{"formula": "amorphous Si3N4 with 4.3 NH2 and 4.3 NH per nm²", "case": "etch step (*N)3Si(NH2) + HF(g) + NH3(g) → (*N)2SiF(NH2) + *NH + NH3(g) (HF breaking the Si-N back bond, with NH3 as the proton's relay), at the Si that starts bonded to N at 1.72, N at 1.75, N at 1.77 and N at 1.77 Å, whose 1.77 Å bond breaks, 1.16 nm² cell", "xc": "RPBE//r2SCAN+rVV10", "remark": "not checked against measurements; one patch of a glass that a learned potential made; one site of one small amorphous model; the surface is metastable, as it has a lower form", "combined adsorption energy E_ads of both molecules in the pre-reaction complex (negative if favourable) [eV]": -0.68}